Computed values

crystal	system	theory	remark	ΔE_B(Ge 3d5/2) relative to Ge bound to 4 Cl in GeCl₄(g) [eV]
α-cristobalite SiO2(101) with 4.9 single silanols per nm²	Ge atom (in C6H18Cl2GeSbSi2; bonded to 2 Cl and Sb, and to O of the surface) of the adsorbed product of the step O-GeCl3* + Sb(SiMe3)3 → O-GeCl2(Sb(SiMe3)2)* + SiMe3Cl (earlier: GeCl4 binds at O-H and loses Cl as HCl), coverage 0.61 per nm²	HSE06 ΔSCF on r2SCAN+rVV10 geometries	not checked against measurements; a 3p hole stands in for the 3d one; the product may have lower forms; less sure, as electrons probably drifted into a level that the hole pulls down	-2.03